Calculated properties

Calculations on CuPN2 in I-42d with GW (G0W0@r²SCAN) yield a calculated band gap of 3.26 eV.